Calculated properties

| formula | system | theory | result | lab value |
|---|---|---|---|---|
| rock salt cesium hydride | - | WC | isotropic Poisson ratio (VRH) 0.189; v<sub>L</sub> (polycrystal) 2.445 km s⁻¹; speed of sound (shear waves, polycrystal) 1.515 km s⁻¹; Debye characteristic temperature from elastic data 158.7 K | - |
| hcp cobalt | -2.4% strain applied along the [1-100] axis | HISS | net spin moment 1.9 μ_B/atom | unstrained Co (P63/mmc): saturation moment per atom = 1.7 μB (0 K) |